Computed values

| crystal | system | theory | remark | ε(-1/-2) − E_VBM, 4H-SiC [eV] |
|---|---|---|---|---|
| interstitial oxygen near the interfaces of SiO2 on the polar basal faces of 4H-SiC | 0.6 Å into the amorphous SiO2 from interface 2, the C face, (000-1), of 4H-SiC against SiO2, bonded to 2 Si at charge 0, bonded to 2 Si at charge -2 | TASK | one site in one model; a metastable level in HSE06; includes a wider rearrangement of the stack; its rebonding leaves an atom further out short of a bond; the defect moves or rebonds away from this site; not converged with the cell's size; the same calculation in HSE06 missed its lab check | 2.18 |